DFT results

Within RPA@r²SCAN, Ti$_{2}$SiGe (space group Pm) is found to have an energy of mixing from TiSi and TiGe in the Cmcm structure of 8.872 meV/atom.